Calculated properties

According to DFT (PBEsol), the (010) surface of Ti5VRh6 (space group Immm) (10.3 Å film) has a density of electronic states g(E) within roughly 0.2 eV on either side of the Fermi level of 0.816 states/eV per atom, a spin polarization near the Fermi level of -10.86 % and a largest local magnetic moment (spin contribution) of 1.187 μB.